Calculated properties

A neutral Al vacancy in Ga3AlAs3Sb (Pm) (32-atom cell, from the pure elements) was studied in r²SCAN (remark: doubtful: it includes the strain energy of another functional's geometry), where its energy of formation equals 3.29 eV.

The (110) surface of Fe3Co2Al (P4/mmm) (7.9 Å film) was studied in GGA-PBEsol, where its DOS within ~0.2 eV of EF equals 0.961 states/eV per atom, its degree of spin polarisation around EF equals -53.79 % and its largest on-site spin moment equals 2.865 μB.